DFT results

| compound | space group | case | functional | remark | result |
|---|---|---|---|---|---|
| LiSc2Tc | Fm-3m | (111) surface, another cut | r2SCAN | - | γ$_{surf}$ 1.3 J/m2 |
| GaBaSiH (01$\bar{1}$1) surface | P3m1 | - | r2SCAN+rVV10 | may be polar | γ$_{surf}$ 1.0 J/m2 |
| Co$_2$CaSi$_2$ (001) surface | I4/mmm | different surface termination, without spin polarization | r2SCAN+rVV10 | - | γ$_{surf}$ 1.6 J/m2 |
| CeMg2Ga2 | P4/mmm | - | r2SCAN | - | theoretical density 4.87 g/cm3; decomposition energy ΔE$_d$ (compound minus competing phases) 30 meV atom⁻¹; cohesive energy per atom 3.06 eV/atom; Fermi-level density of states 0.50 per eV per atom |